Relaxed structures from a DFT study of these cases:
- an O vacancy with added 2 H near the interface of Al2O3 on As-terminated GaAs(001)
- an O vacancy near the interface of Al2O3 on As-terminated GaAs(001)

They can include metastable forms and reference structures, such as a clean host or a free molecule. Learned potentials proposed many of the starting structures, and made any amorphous part.

A periodic cell (Al56As56Ga48H6O77), relaxed in r2SCAN:
243
Lattice="11.3358 0 0 0 11.3358 0 -0.0883 -0.3394 31.3893" pbc="T T T"
As 9.633 3.472 0.046
As 3.652 3.539 0.252
As 1.15 6.551 0.259
As 7.544 7.306 0.292
As 0.885 0.403 0.369
H 0.085 5.492 0.493
As 10.334 10.024 0.548
As 4.863 10.151 0.741
As 6.575 0.59 0.913
Ga 8.593 5.291 1.391
Ga 11.183 2.525 1.61
Ga 5.399 2.689 1.74
Ga 2.728 5.283 1.683
Ga 0.057 8.084 1.805
Ga 5.92 8.185 1.874
Ga 2.77 11.031 1.881
Ga 8.595 10.95 2.074
As 7.095 3.982 2.998
As 4.262 6.749 3.046
As 1.34 3.862 3.144
As 9.865 6.69 3.114
As 1.464 9.496 3.249
As 4.146 1.18 3.276
As 9.962 1.173 3.288
As 7.168 9.548 3.447
Ga 5.68 5.342 4.494
Ga 8.442 2.589 4.572
Ga 11.302 5.311 4.552
Ga 2.899 8.089 4.614
Ga 0.032 10.989 4.63
Ga 2.742 2.564 4.677
Ga 8.581 8.059 4.712
Ga 5.634 11.056 4.656
As 7.084 1.136 6.022
As 9.889 3.942 6.026
As 4.26 3.968 5.995
As 1.428 6.699 5.996
As 7.063 6.697 6.042
As 4.248 9.579 6.034
As 1.407 1.074 6.075
As 9.97 9.564 6.052
Ga 5.66 2.545 7.428
Ga 11.306 2.502 7.445
Ga 0.058 8.147 7.436
Ga 5.684 8.176 7.44
Ga 8.517 11.013 7.421
Ga 2.85 5.342 7.452
Ga 8.495 5.326 7.474
Ga 2.844 10.999 7.475
As 9.943 6.76 8.849
As 7.109 9.593 8.849
As 4.277 1.109 8.854
As 9.915 1.083 8.874
As 1.421 3.91 8.853
As 7.08 3.917 8.882
As 4.261 6.777 8.867
As 1.435 9.563 8.875
Ga 2.853 2.513 10.281
Ga 8.501 2.504 10.293
Ga 0.009 5.335 10.269
Ga 5.693 5.375 10.278
Ga 2.854 8.178 10.308
Ga 8.535 8.177 10.271
Ga 0.001 10.973 10.273
Ga 5.711 11.037 10.267
As 1.433 1.057 11.654
As 7.134 1.077 11.731
As 4.281 3.969 11.681
As 9.888 3.966 11.691
As 1.434 6.728 11.703
As 7.136 6.765 11.71
As 4.285 9.632 11.674
As 9.916 9.576 11.726
Ga 11.296 2.47 12.991
Ga 5.739 2.582 13.07
Ga -0.012 8.113 13.107
Ga 5.732 8.24 13.059
Ga 2.877 11.034 13.117
Ga 2.875 5.356 13.151
Ga 8.504 5.356 13.217
Ga 8.539 10.997 13.204
As 4.301 1.224 14.45
As 1.426 3.791 14.394
As 10.007 1.11 14.53
As 4.368 6.846 14.506
As 1.443 9.521 14.452
As 7.097 3.906 14.64
As 7.063 9.577 14.608
As 9.95 6.761 14.666
Ga 5.7 -0.139 15.892
Ga 0.02 5.087 15.869
Ga 2.933 8.261 15.925
Ga 0.178 11.004 15.897
Ga 2.859 2.537 15.968
Ga 8.574 2.453 16.048
Ga 5.589 5.319 16.01
Ga 8.567 8.287 16.12
As 2.021 6.128 16.985
As 9.628 10.192 17.141
As 3.763 10.298 17.175
As 1.898 0.675 17.38
As 3.775 4.377 17.414
As 7.072 1.086 17.524
As 10.272 3.542 17.483
As 7.094 6.692 17.539
H 5.998 2.194 17.679
Al 9.115 5.499 18.085
H 1.542 6.352 18.397
H 4.103 8.399 19.077
Al 9.974 9.853 19.425
Al 4.197 10.171 19.586
O 9.63 6.079 19.66
O 10.85 8.319 19.922
Al 6.97 6.326 20.027
O 5.263 0.309 20.08
O 8.317 10.153 20.094
O 2.505 10.331 20.191
Al 7.19 0.179 20.292
O 2.648 1.984 20.322
O 2.149 7.478 20.261
Al 1.403 0.579 20.428
O 5.186 6.255 20.433
Al 1.152 9.052 20.392
O -0.001 10.656 20.41
O 8.122 1.724 20.543
O 5.345 3.256 20.51
Al 4 7.631 20.51
Al 4.363 1.777 20.624
O 0.172 1.983 20.596
O 0.276 4.668 20.646
O 7.723 4.74 20.591
O 2.765 4.676 20.79
Al 1.509 5.928 20.847
O 7.812 7.647 20.834
Al 1.455 3.288 20.948
Al 9.793 4.802 20.934
H 5.072 9.216 20.864
Al 7.086 3.163 20.958
Al 9.63 7.46 20.963
Al 4.494 4.757 21.184
Al 9.888 1.691 21.26
Al 7.822 9.229 21.777
O 9.539 3.306 22.012
O 9.576 8.965 22.114
O 7.178 10.941 22.113
O 9.796 6.094 22.175
O 1.006 9.065 22.166
O 1.655 0.606 22.309
O 3.74 7.713 22.298
O 4.344 1.579 22.397
Al 10.903 10.184 22.38
O 10.056 0.445 22.473
O 1.314 6.383 22.561
O 6.891 2.824 22.711
O 1.422 3.448 22.895
O 4.771 4.805 22.856
Al 3.266 0.31 23.044
Al 2.089 7.951 22.973
O 6.696 8.537 23.115
Al 4.937 8.771 23.107
O 3.979 10.158 23.178
Al 8.496 3.038 23.446
Al 1.288 1.815 23.604
Al 5.435 2.283 23.589
Al 1.304 5.067 23.734
Al 7.524 0.152 23.764
Al 9.542 5.923 23.895
O 11.191 10.385 24.174
O 8.584 1.529 24.269
O 5.99 0.762 24.44
O 8.495 4.502 24.364
O 8.739 7.376 24.424
O 2.685 1.119 24.515
Al 10.017 0.419 24.602
O 11.244 1.832 24.643
Al 4.597 5.056 24.576
O 2.728 5.577 24.644
O 8.664 10.393 24.589
O 11.082 5.355 24.664
O 2.059 8.519 24.657
Al 6.745 7.63 24.752
O 4.945 8.154 24.808
O 4.901 3.276 24.894
O 6.301 5.91 25.038
Al 9.103 8.853 25.338
Al 0.769 9.553 25.38
Al 3.566 8.867 25.687
Al 7.505 4.883 25.844
Al 5.552 0.207 26.077
O 4.147 10.489 26.054
Al 2.779 0.533 26.214
O 7.544 8.487 26.233
O 10.717 8.736 26.257
Al -0.043 1.995 26.435
Al 2.733 5.965 26.419
O 1.697 10.492 26.45
O 10.248 0.537 26.53
O 4.172 4.995 26.485
Al 10.806 5.115 26.485
O 8.989 5.627 26.615
Al 4.728 3.332 26.687
O 4.445 1.458 26.827
O 1.697 1.944 26.815
O 6.558 3.776 26.924
O 3.183 7.645 26.926
O 6.957 -0.061 26.973
O 10.577 3.475 27.002
O 1.117 5.584 26.98
Al 7.682 8.404 27.964
Al 11.105 8.683 28.075
Al 10.307 0.308 28.296
O 3.758 3.128 28.407
Al 8.824 5.667 28.398
O 7.402 6.737 28.476
Al 1.725 2.372 28.567
O 1.038 7.622 28.647
O 9.388 8.589 28.585
Al 6.932 0.107 28.686
Al 4.432 1.38 28.744
O 11.199 1.765 28.719
Al 6.805 3.556 28.708
O 10.535 5.522 28.701
Al 2.954 7.708 28.72
O 0.147 10.323 28.698
O 8.463 4.03 28.877
Al 1.032 5.74 28.901
O 5.126 -0.248 29.026
O 2.644 0.88 29.043
O 6.232 1.912 28.973
O 2.907 5.886 29.018
O 8.787 -0.005 29.141
Al 10.533 3.542 29.065
O 1.057 3.897 29.162
O 7.096 9.507 29.24
O 4.825 7.779 29.283
O 5.66 4.852 29.363
O 2.929 9.42 29.36
Al 1.731 10.734 29.526
Al 3.905 4.484 29.594
Al 6.097 6.561 29.725
Al 4.736 9.531 29.743
Al 8.796 9.688 29.955
H 6.868 0.416 30.847

A periodic cell (Al56As56Ga48H6O77), relaxed in r2SCAN:
243
Lattice="11.3358 0 0 0 11.3358 0 -0.0883 -0.3394 31.3893" pbc="T T T"
As 9.626 3.452 0.037
As 3.65 3.517 0.249
As 1.133 6.52 0.274
As 7.54 7.288 0.304
As 0.884 0.393 0.377
H 0.065 5.464 0.504
As 10.338 10.007 0.552
As 4.862 10.137 0.734
As 6.572 0.571 0.923
Ga 8.582 5.261 1.394
Ga 11.168 2.501 1.613
Ga 2.713 5.249 1.69
Ga 5.386 2.663 1.75
Ga 0.046 8.051 1.818
Ga 5.903 8.159 1.874
Ga 2.766 11.002 1.885
Ga 8.588 10.918 2.082
As 7.084 3.949 3.004
As 4.247 6.715 3.048
As 1.325 3.825 3.149
As 9.848 6.655 3.12
As 4.135 1.146 3.283
As 9.949 1.143 3.293
As 1.454 9.465 3.252
As 7.153 9.514 3.45
Ga 5.66 5.301 4.498
Ga 8.422 2.546 4.58
Ga 11.282 5.268 4.559
Ga 2.879 8.045 4.619
Ga 0.013 10.948 4.634
Ga 2.721 2.519 4.683
Ga 8.557 8.016 4.716
Ga 5.616 11.013 4.665
As 7.065 1.088 6.03
As 4.24 3.92 5.998
As 9.869 3.895 6.033
As 7.042 6.649 6.045
As 1.408 6.651 6.002
As 4.229 9.529 6.039
As 1.388 1.025 6.079
As 9.951 9.516 6.053
Ga 5.633 2.491 7.435
Ga 0.03 8.092 7.442
Ga 5.659 8.117 7.447
Ga 8.493 10.955 7.429
Ga 11.281 2.445 7.451
Ga 2.824 5.284 7.459
Ga 8.467 5.27 7.481
Ga 2.818 10.941 7.479
As 4.25 1.046 8.858
As 9.893 1.02 8.879
As 1.396 3.846 8.858
As 7.053 3.857 8.888
As 4.24 6.711 8.873
As 9.913 6.701 8.853
As 1.41 9.502 8.879
As 7.083 9.53 8.855
Ga 2.82 2.438 10.29
Ga 8.472 2.434 10.296
Ga -0.026 5.265 10.269
Ga 5.66 5.301 10.293
Ga 2.827 8.108 10.308
Ga 8.5 8.106 10.282
Ga -0.028 10.903 10.284
Ga 5.678 10.968 10.271
As 1.405 0.98 11.672
As 7.105 1.001 11.729
As 4.25 3.882 11.694
As 9.857 3.891 11.693
As 1.407 6.653 11.692
As 7.1 6.689 11.724
As 9.885 9.504 11.732
As 4.253 9.557 11.678
Ga 11.262 2.396 13.001
Ga 5.711 2.487 13.084
Ga 2.821 5.261 13.145
Ga 11.289 8.022 13.097
Ga 5.697 8.17 13.072
Ga 2.847 10.945 13.135
Ga 8.471 5.271 13.227
Ga 8.498 10.918 13.21
As 1.375 3.72 14.413
As 9.958 1.038 14.531
As 4.287 1.115 14.476
As 4.31 6.754 14.49
As 1.393 9.434 14.461
As 9.943 6.662 14.647
As 7.047 9.48 14.623
As 7.063 3.808 14.651
Ga 2.818 2.439 15.948
Ga 11.251 4.966 15.908
Ga 2.83 8.095 15.916
Ga 0.105 10.919 15.895
Ga 5.673 11.067 15.931
Ga 5.517 5.218 15.979
Ga 8.562 2.38 16.093
Ga 8.562 8.135 16.102
As 1.952 5.982 17.017
As 9.557 10.092 17.123
As 3.684 10.139 17.169
As 1.84 0.599 17.361
As 3.74 4.263 17.412
As 7.16 6.502 17.403
As 10.197 3.492 17.516
As 7.035 0.989 17.56
H 5.947 2.088 17.717
H 1.502 6.222 18.446
Al 8.78 5.14 18.581
H 6.007 8.963 19.237
Al 9.981 9.887 19.414
Al 6.552 7.454 19.526
Al 4.082 10.436 19.511
O 9.76 6.11 19.689
O 10.857 8.385 19.96
O 5.209 0.403 20.104
O 8.386 10.187 20.142
O 8.19 4.347 20.166
O 2.157 7.603 20.218
O 2.419 10.479 20.163
Al 7.208 0.159 20.255
O 2.666 2.077 20.306
O 5.082 6.545 20.29
Al 1.112 9.169 20.402
O -0.048 10.734 20.439
Al 1.378 0.665 20.45
O 5.435 3.393 20.478
O 8.175 1.644 20.595
Al 4.388 1.939 20.614
O 0.19 2.045 20.639
H 4.458 9.185 20.556
O 0.338 4.689 20.657
Al 3.847 7.719 20.708
O 2.834 4.804 20.78
Al 1.512 5.997 20.776
O 7.788 7.734 20.766
Al 7.194 3.133 20.864
Al 9.595 7.436 20.915
Al 1.508 3.351 20.97
Al 9.87 4.781 20.956
Al 4.593 4.941 21.102
Al 9.916 1.696 21.307
Al 7.847 9.248 21.814
O 9.642 3.301 22.105
O 7.147 10.931 22.109
O 9.724 6.086 22.184
O 9.575 8.933 22.168
O 1.022 9.137 22.18
O 1.701 0.693 22.311
O 4.367 1.737 22.384
Al 10.869 10.176 22.41
O 10.064 0.45 22.534
O 1.278 6.444 22.504
O 3.698 7.781 22.451
O 6.947 2.934 22.65
O 4.85 5.037 22.787
O 1.472 3.509 22.903
Al 3.328 0.418 23.014
Al 2.02 7.982 23.031
O 4.104 10.29 23.027
O 6.649 8.546 23.137
Al 4.905 8.835 23.269
Al 8.53 3.09 23.461
Al 1.32 1.875 23.612
Al 5.506 2.381 23.554
Al 7.538 0.193 23.736
Al 1.293 5.133 23.698
Al 9.516 5.97 23.904
O 11.19 10.396 24.207
O 8.586 1.571 24.271
O 6.024 0.861 24.411
O 8.483 4.547 24.394
O 2.724 1.167 24.511
Al 4.613 5.164 24.521
O 8.73 7.425 24.462
Al 10.028 0.46 24.578
O -0.066 1.864 24.644
O 2.719 5.674 24.597
O 8.656 10.429 24.584
O 11.082 5.415 24.65
O 2.034 8.546 24.689
O 4.936 3.39 24.832
Al 6.737 7.699 24.806
O 4.916 8.266 24.938
O 6.296 5.988 25.072
Al 9.107 8.905 25.36
Al 0.757 9.581 25.419
Al 3.478 9.006 25.809
Al 7.501 4.945 25.861
O 4.223 10.598 26.019
Al 5.612 0.32 26.06
Al 2.838 0.578 26.2
O 7.554 8.553 26.269
O 10.717 8.776 26.299
Al -0.03 2.021 26.438
O 4.142 5.056 26.449
Al 2.715 6.042 26.38
O 1.863 10.415 26.428
O 10.284 0.546 26.52
Al 10.812 5.152 26.471
Al 4.73 3.413 26.647
O 9.001 5.669 26.632
O 4.482 1.552 26.805
O 1.712 1.931 26.809
O 6.545 3.833 26.926
O 7.005 0.048 26.971
O 10.596 3.51 26.986
O 1.116 5.637 26.979
O 3.151 7.695 26.967
Al 7.692 8.426 27.994
Al 11.105 8.7 28.118
Al 10.323 0.333 28.291
O 3.736 3.169 28.4
Al 8.836 5.69 28.416
O 7.408 6.758 28.488
Al 1.761 2.405 28.555
O 9.392 8.615 28.622
Al 6.946 0.157 28.686
Al 4.448 1.428 28.738
O 11.212 1.795 28.698
Al 6.8 3.593 28.709
O 10.542 5.535 28.73
O 1.035 7.643 28.696
O 0.181 10.356 28.675
Al 2.957 7.726 28.76
O 8.461 4.052 28.874
Al 1.038 5.762 28.918
O 5.138 -0.212 28.998
O 2.665 0.905 29.035
O 6.235 1.953 28.99
O 8.805 0.025 29.143
Al 10.55 3.563 29.071
O 2.908 5.915 29.065
O 1.07 3.917 29.154
O 7.097 9.548 29.247
O 4.839 7.805 29.283
O 5.649 4.876 29.367
O 2.947 9.45 29.365
Al 1.753 10.764 29.536
Al 3.898 4.503 29.613
Al 6.096 6.579 29.734
Al 4.763 9.563 29.73
Al 8.796 9.73 29.974
H 6.862 0.406 30.855

A periodic cell (Al56As56Ga48H6O77), relaxed in r2SCAN:
243
Lattice="11.3358 0 0 0 11.3358 0 -0.0883 -0.3394 31.3893" pbc="T T T"
As 9.627 3.465 0.053
As 3.643 3.527 0.266
As 1.132 6.53 0.275
As 7.545 7.305 0.307
As 0.871 0.394 0.384
H 0.065 5.472 0.504
As 10.324 10.011 0.547
As 4.86 10.142 0.736
As 6.569 0.578 0.925
Ga 8.582 5.274 1.402
Ga 11.165 2.508 1.625
Ga 2.708 5.262 1.699
Ga 5.386 2.67 1.756
Ga 0.042 8.059 1.816
Ga 5.903 8.167 1.876
Ga 2.763 11.006 1.886
Ga 8.582 10.925 2.082
As 7.084 3.956 3.008
As 4.249 6.722 3.052
As 9.85 6.663 3.126
As 1.325 3.832 3.157
As 9.947 1.144 3.298
As 4.134 1.151 3.285
As 1.452 9.469 3.252
As 7.153 9.52 3.454
Ga 5.662 5.307 4.501
Ga 8.423 2.552 4.582
Ga 11.282 5.274 4.564
Ga 2.88 8.052 4.62
Ga 0.015 10.952 4.636
Ga 2.723 2.525 4.686
Ga 8.558 8.023 4.72
Ga 5.616 11.019 4.666
As 7.068 1.093 6.032
As 4.244 3.924 6.001
As 9.872 3.898 6.036
As 1.413 6.656 6.005
As 7.046 6.653 6.048
As 4.232 9.534 6.041
As 1.391 1.029 6.081
As 9.954 9.521 6.057
Ga 5.639 2.495 7.436
Ga 0.035 8.096 7.443
Ga 5.663 8.121 7.447
Ga 8.498 10.961 7.43
Ga 11.287 2.449 7.452
Ga 2.829 5.288 7.46
Ga 8.471 5.275 7.482
Ga 2.823 10.946 7.48
As 4.257 1.049 8.859
As 9.9 1.024 8.88
As 1.403 3.849 8.86
As 7.061 3.86 8.89
As 4.246 6.714 8.874
As 9.92 6.704 8.853
As 1.417 9.506 8.881
As 7.091 9.533 8.855
Ga 2.829 2.442 10.29
Ga 8.481 2.438 10.296
Ga -0.018 5.269 10.268
Ga 5.668 5.305 10.293
Ga 2.835 8.112 10.308
Ga 8.509 8.11 10.281
Ga -0.02 10.907 10.284
Ga 5.686 10.97 10.269
As 1.415 0.982 11.67
As 7.117 1 11.726
As 4.261 3.884 11.694
As 9.867 3.896 11.694
As 1.416 6.655 11.692
As 7.109 6.694 11.723
As 9.897 9.503 11.732
As 4.264 9.559 11.679
Ga 11.275 2.4 12.996
Ga 5.723 2.485 13.078
Ga 2.834 5.266 13.141
Ga -0.034 8.023 13.099
Ga 5.706 8.171 13.073
Ga 2.857 10.946 13.133
Ga 8.48 5.277 13.225
Ga 8.511 10.918 13.206
As 1.391 3.725 14.406
As 9.975 1.037 14.523
As 4.298 1.115 14.472
As 4.32 6.756 14.493
As 1.411 9.431 14.464
As 7.076 3.807 14.644
As 7.058 9.482 14.623
As 9.952 6.665 14.652
Ga 2.83 2.441 15.941
Ga 11.271 4.968 15.902
Ga 2.852 8.103 15.929
Ga 0.131 10.925 15.888
Ga 5.689 11.075 15.927
Ga 5.525 5.209 15.97
Ga 8.58 2.379 16.079
Ga 8.589 8.16 16.103
As 1.966 5.986 17.021
As 9.573 10.118 17.122
As 3.713 10.142 17.185
As 1.862 0.605 17.352
As 3.751 4.263 17.412
As 7.188 6.479 17.386
As 7.046 1.008 17.549
As 10.237 3.468 17.5
H 5.957 2.105 17.692
Al 8.816 5.108 18.545
H 1.503 6.208 18.453
H 5.242 8.167 19.237
Al 9.97 9.881 19.415
Al 4.045 10.449 19.55
Al 6.509 7.105 19.591
O 9.751 6.109 19.662
O 10.876 8.37 19.925
O 5.226 0.389 20.075
O 8.198 4.342 20.134
O 8.322 10.15 20.09
O 2.379 10.479 20.139
O 2.291 7.598 20.195
Al 7.213 0.173 20.26
O 2.66 2.044 20.291
Al 1.141 9.128 20.371
O 11.261 10.727 20.448
Al 1.365 0.653 20.478
O 5.451 3.311 20.452
O 5.173 6.275 20.525
O 8.211 1.633 20.574
Al 4.382 1.889 20.596
O 0.194 2.044 20.638
O 0.367 4.713 20.636
Al 4.069 7.715 20.581
O 7.727 7.731 20.713
H 4.485 9.358 20.74
Al 7.219 3.113 20.831
O 2.843 4.726 20.806
Al 1.595 5.996 20.755
Al 9.896 4.787 20.937
Al 9.579 7.436 20.876
Al 1.507 3.342 20.964
Al 4.571 4.756 21.192
Al 9.928 1.695 21.311
Al 7.818 9.246 21.793
O 9.662 3.311 22.09
O 9.553 8.928 22.099
O 1.03 9.112 22.143
O 7.14 10.94 22.09
O 9.716 6.097 22.157
O 1.713 0.686 22.324
O 4.362 1.728 22.362
O 3.792 7.736 22.373
Al 10.87 10.157 22.373
O 10.074 0.44 22.525
O 1.347 6.441 22.478
O 6.982 2.95 22.608
O 1.457 3.509 22.9
O 4.817 4.539 22.895
Al 2.104 7.993 22.957
Al 3.351 0.438 23.054
O 6.646 8.544 23.113
O 4.003 10.248 23.095
Al 4.904 8.837 23.247
Al 8.538 3.101 23.443
Al 5.419 2.637 23.464
Al 1.319 1.877 23.609
Al 7.479 0.248 23.726
Al 1.307 5.142 23.682
Al 9.516 5.982 23.883
O 8.589 1.582 24.248
O 11.149 10.34 24.181
O 5.978 0.95 24.362
O 8.482 4.558 24.381
O 8.722 7.434 24.436
Al 10.007 0.442 24.541
O 2.722 1.207 24.524
O 11.263 1.839 24.626
Al 4.589 5.086 24.618
O 11.088 5.431 24.626
O 2.751 5.638 24.596
O 2.047 8.503 24.64
O 8.613 10.444 24.552
Al 6.721 7.701 24.795
O 4.921 8.271 24.922
O 4.955 3.347 24.978
O 6.272 5.968 25.029
Al 9.098 8.925 25.329
Al 0.76 9.531 25.368
Al 3.471 9.036 25.779
Al 7.492 4.941 25.854
Al 5.598 0.391 26.009
O 4.233 10.622 25.998
Al 2.836 0.576 26.199
O 7.551 8.548 26.252
O 10.712 8.766 26.279
Al -0.048 2.013 26.412
Al 2.713 6.064 26.379
O 1.878 10.38 26.361
O 10.27 0.54 26.508
O 4.132 5.07 26.502
Al 10.812 5.154 26.451
O 8.996 5.67 26.618
Al 4.722 3.416 26.746
O 1.684 1.899 26.828
O 6.978 0.09 26.941
O 4.452 1.548 26.852
O 10.598 3.511 26.958
O 6.552 3.876 26.976
O 1.113 5.647 26.963
O 3.148 7.718 26.952
Al 7.692 8.425 27.977
Al 11.104 8.709 28.096
Al 10.31 0.337 28.279
O 3.743 3.181 28.432
Al 8.835 5.693 28.401
O 7.407 6.759 28.483
Al 1.713 2.388 28.57
O 9.39 8.625 28.607
Al 6.932 0.168 28.657
O 11.178 1.804 28.714
Al 6.812 3.602 28.745
O 10.54 5.543 28.718
O 1.03 7.651 28.683
Al 2.953 7.737 28.749
O 0.183 10.366 28.657
Al 4.434 1.426 28.759
O 8.483 4.053 28.886
Al 1.033 5.768 28.906
O 5.135 -0.206 29.016
O 6.231 1.962 29
O 8.789 0.029 29.127
O 2.646 0.912 29.065
Al 10.527 3.574 29.079
O 1.055 3.922 29.149
O 2.9 5.925 29.067
O 7.088 9.547 29.224
O 4.835 7.809 29.282
O 5.652 4.884 29.401
O 2.942 9.455 29.366
Al 3.893 4.518 29.637
Al 1.742 10.763 29.551
Al 6.099 6.592 29.737
Al 4.761 9.566 29.731
Al 8.783 9.736 29.958
H 6.864 0.406 30.86

A periodic cell (Al56As56Ga48H6O77), relaxed in r2SCAN:
243
Lattice="11.3358 0 0 0 11.3358 0 -0.0883 -0.3394 31.3893" pbc="T T T"
As 9.63 3.47 0.042
As 3.641 3.528 0.264
As 1.123 6.532 0.264
As 7.541 7.309 0.301
As 0.875 0.401 0.372
H 0.058 5.476 0.511
As 10.325 10.023 0.546
As 4.859 10.155 0.735
As 6.569 0.59 0.915
Ga 8.583 5.285 1.398
Ga 11.17 2.522 1.621
Ga 2.711 5.275 1.69
Ga 5.387 2.68 1.755
Ga 0.041 8.075 1.809
Ga 5.904 8.183 1.876
Ga 2.76 11.023 1.885
Ga 8.583 10.944 2.078
As 7.082 3.975 3.005
As 4.245 6.743 3.048
As 9.849 6.682 3.121
As 1.324 3.854 3.154
As 4.131 1.169 3.284
As 9.946 1.165 3.293
As 1.448 9.488 3.251
As 7.153 9.541 3.451
Ga 5.66 5.333 4.501
Ga 8.423 2.577 4.582
Ga 11.282 5.3 4.563
Ga 2.879 8.077 4.62
Ga 0.013 10.977 4.637
Ga 2.722 2.55 4.686
Ga 8.559 8.048 4.72
Ga 5.615 11.042 4.666
As 7.063 1.123 6.031
As 9.867 3.93 6.035
As 4.239 3.955 6.002
As 1.407 6.687 6.005
As 7.041 6.687 6.05
As 4.226 9.565 6.042
As 1.385 1.061 6.084
As 9.949 9.552 6.059
Ga 5.635 2.53 7.439
Ga 0.031 8.131 7.447
Ga 8.492 10.996 7.434
Ga 11.28 2.486 7.457
Ga 2.824 5.324 7.464
Ga 8.467 5.311 7.485
Ga 5.658 8.16 7.452
Ga 2.819 10.982 7.485
As 4.25 1.092 8.864
As 9.888 1.067 8.884
As 1.393 3.893 8.865
As 7.052 3.901 8.892
As 9.914 6.744 8.858
As 4.236 6.757 8.877
As 1.41 9.545 8.884
As 7.08 9.579 8.862
Ga 2.821 2.49 10.295
Ga 8.471 2.485 10.306
Ga -0.025 5.316 10.282
Ga 5.659 5.351 10.294
Ga 2.827 8.156 10.318
Ga 8.502 8.155 10.284
Ga -0.028 10.953 10.284
Ga 5.68 11.024 10.285
As 1.401 1.034 11.67
As 4.245 3.942 11.698
As 9.856 3.943 11.706
As 1.405 6.707 11.71
As 7.1 6.738 11.723
As 4.252 9.612 11.686
As 9.882 9.56 11.731
As 7.099 1.068 11.75
Ga 11.265 2.447 13.011
Ga 5.702 2.567 13.105
Ga 11.285 8.089 13.106
Ga 5.701 8.221 13.07
Ga 2.843 11.008 13.137
Ga 2.826 5.317 13.164
Ga 8.466 5.328 13.236
Ga 8.504 10.978 13.214
As 1.377 3.769 14.427
As 9.963 1.094 14.546
As 4.272 1.187 14.482
As 4.318 6.821 14.501
As 1.394 9.502 14.465
As 7.048 9.54 14.613
As 7.055 3.888 14.685
As 9.933 6.727 14.651
Ga 11.251 5.036 15.899
Ga 2.85 8.186 15.92
Ga 0.117 10.978 15.917
Ga 5.665 11.128 15.909
Ga 2.824 2.508 15.986
Ga 5.524 5.321 16.029
Ga 8.543 2.425 16.098
Ga 8.563 8.215 16.102
As 1.943 6.073 16.994
As 9.568 10.151 17.135
As 3.72 10.198 17.173
As 1.869 0.632 17.402
As 3.724 4.357 17.436
As 10.163 3.578 17.498
As 7.134 6.682 17.494
As 7.028 1.011 17.558
H 5.93 2.099 17.728
H 1.482 6.332 18.406
Al 8.777 5.212 18.609
Al 9.997 9.857 19.41
Al 4.16 10.232 19.553
O 9.855 6.061 19.737
Al 6.598 7.538 19.698
H 4.132 8.561 19.797
H 6.081 9.174 19.817
O 10.834 8.371 19.973
O 5.193 0.329 20.116
O 8.21 4.332 20.163
O 1.993 7.554 20.226
O 8.438 10.175 20.183
O 2.489 10.412 20.172
Al 7.173 0.072 20.288
Al 1.412 0.579 20.342
O 2.648 2.158 20.293
O 5.47 3.324 20.425
Al 1.127 9.128 20.4
O 0.004 10.682 20.403
O 5.374 6.466 20.476
O 8.172 1.572 20.555
O 0.123 1.908 20.557
Al 4.377 1.89 20.573
Al 3.728 7.212 20.629
O 0.434 4.583 20.663
Al 7.232 3.069 20.804
O 3.136 5.391 20.777
Al 1.466 5.975 20.825
O 7.912 7.711 20.828
Al 1.322 3.115 21.049
Al 9.897 4.719 20.959
Al 9.671 7.404 20.971
Al 4.795 4.878 21.146
Al 9.873 1.59 21.275
Al 7.91 9.233 21.856
O 9.686 3.225 22.069
O 7.17 10.901 22.133
O 1.739 0.71 22.249
O 9.791 6.01 22.209
O 9.633 8.896 22.24
O 1.049 9.128 22.185
O 4.362 1.74 22.343
O 3.718 7.719 22.354
Al 10.91 10.144 22.43
O 10.087 0.399 22.529
O 7.003 2.905 22.588
O 1.253 6.406 22.555
O 1.469 3.456 22.895
O 4.91 4.589 22.855
O 4.139 10.246 22.878
Al 3.381 0.391 22.976
Al 2.057 7.957 22.987
O 6.669 8.498 23.116
Al 4.915 8.779 23.172
Al 5.446 2.596 23.448
Al 8.556 3.054 23.429
Al 1.338 1.798 23.62
Al 1.292 5.091 23.733
Al 7.5 0.215 23.751
Al 9.534 5.925 23.928
O 11.225 10.395 24.219
O 8.607 1.55 24.261
O 5.996 0.94 24.359
O 8.484 4.503 24.375
O 2.73 1.087 24.49
O 8.728 7.379 24.456
Al 10.025 0.425 24.572
O -0.058 1.838 24.632
Al 4.61 5.073 24.588
O 2.761 5.597 24.593
O 8.648 10.414 24.575
O 11.091 5.362 24.688
O 2.061 8.508 24.658
Al 6.724 7.664 24.778
O 4.907 3.32 24.932
O 4.905 8.223 24.863
O 6.282 5.935 25.031
Al 9.099 8.878 25.334
Al 0.782 9.534 25.408
Al 7.495 4.896 25.845
Al 3.502 8.979 25.772
O 4.246 10.577 25.938
Al 5.603 0.355 25.992
Al 2.85 0.532 26.192
O 7.541 8.519 26.246
O 10.721 8.745 26.276
Al -0.027 1.994 26.42
Al 2.739 6.023 26.385
O 1.895 10.355 26.428
O 10.287 0.526 26.516
O 4.161 5.042 26.493
Al 10.818 5.129 26.521
O 8.983 5.627 26.613
Al 4.72 3.379 26.713
O 4.452 1.506 26.831
O 1.71 1.885 26.808
O 6.981 0.055 26.926
O 6.549 3.817 26.947
O 10.601 3.473 26.996
O 1.147 5.603 26.971
O 3.178 7.679 26.952
Al 7.691 8.402 27.972
Al 11.107 8.68 28.098
Al 10.323 0.311 28.285
O 3.744 3.149 28.416
Al 8.827 5.668 28.394
O 7.406 6.738 28.482
Al 6.938 0.133 28.643
Al 1.743 2.371 28.56
O 10.55 5.528 28.649
O 9.392 8.596 28.601
Al 4.442 1.393 28.744
O 11.213 1.766 28.717
Al 6.809 3.57 28.725
O 1.042 7.624 28.669
Al 2.964 7.713 28.748
O 0.181 10.333 28.666
O 8.474 4.033 28.88
Al 1.05 5.744 28.909
O 5.137 -0.241 28.991
O 6.231 1.93 28.984
O 8.795 0.006 29.117
O 2.66 0.886 29.056
Al 10.545 3.532 29.063
O 1.064 3.898 29.147
O 2.914 5.902 29.068
O 7.096 9.53 29.216
O 4.84 7.79 29.284
O 5.659 4.857 29.384
O 2.943 9.429 29.371
Al 1.746 10.742 29.544
Al 3.903 4.49 29.626
Al 6.1 6.568 29.736
Al 4.759 9.545 29.735
Al 8.788 9.712 29.954
H 6.858 0.416 30.847
